Task: estimate the BLYP+D3 result for Bi4Sb2Se9 [C2/m] (remark: doubtful: it includes the strain energy of another functional's geometry).
Answer: energy relative to the composition-weighted average of Bi2Se3 and Sb2Se3 in their P-3m1 forms -0.673 meV/atom

Task: estimate the hybrid DFT (HSE06) result for a (11-20)-oriented surface of La-Pt-Ni-In compound La2Pt3NiIn2 [P3m1] (t_film = 9.1 Å).
Answer: workfunction 3.51 eV